DFT results

HSE06+D3(BJ) gives ZrOHI [R-3m] (at 8 GPa) a cell volume per atom of 13.7 Å³ per atom.